First-principles data

molybdenum [Im-3m], Ti solute substituting for Mo at the edge dislocation with Burgers vector 1/2⟨111⟩, Burgers vector 1/2⟨111⟩, line along ⟨112⟩, glide plane (110), one defect per 7.7 Å of line by GGA-PBEsol -> shortest interatomic distance to Ti in the bulk crystal 2.72 Å, q_Löwdin(Ti), bulk 0.28 e